Crystal  Space group  Method  Result
MgIn2S4  Fd-3m  r2SCAN+rVV10  weighted surface energy of the Wulff shape 0.71 J/m²; Wulff area fraction of the main facet family 49 %; Wulff shape flatness 1; elongation of the equilibrium crystal shape 1; degree of sphericity of the equilibrium crystal habit 0.97; formation energy of a 5 nm nanoparticle -0.932 eV per atom
KTi2VSb5  Cmmm  r2SCAN+rVV10  weighted surface energy of the Wulff shape 0.47 J/m²; Wulff area fraction of the main facet family 54 %; Wulff shape flatness 3.02; elongation of the equilibrium crystal shape 1.04; degree of sphericity of the equilibrium crystal habit 0.76; formation energy of a 5 nm nanoparticle -0.300 eV per atom
LiAl5Sb5I  Pmn21  r2SCAN+rVV10  weighted surface energy of the Wulff shape 0.42 J/m²; Wulff area fraction of the main facet family 63 %; Wulff shape flatness 2.94
LaSiC6  P6/mmm  r2SCAN+D4  weighted surface energy of the Wulff shape 0.54 J/m²; Wulff area fraction of the main facet family 84 %; Wulff shape flatness 11.24; elongation of the equilibrium crystal shape 1; degree of sphericity of the equilibrium crystal habit 0.42